Computed values

Task: estimate the DFT-r2SCAN result for a complex of hafnium replacing indium and hafnium replacing indium in InGaZnO4 in #10 (ordered Ga/Zn rows, defect charge +2, site: In, nearest neighbors: 6 × O at 2.17–2.23 Å).
Answer: mean Bader charge on 2 O atoms at 1.3 Å from the defect centre -1.32 e, mean Bader charge on 2 O atoms at 2.6 Å from the defect centre -1.33 e, mean Bader charge on 2 O atoms at 2.8 Å from the defect centre -1.31 e, mean Bader charge on 2 Zn atoms at 3.1 Å from the defect centre 1.34 e, mean Bader charge on 2 O atoms at 3.1 Å from the defect centre -1.31 e and mean Bader charge on 2 O atoms at 3.4 Å from the defect centre -1.31 e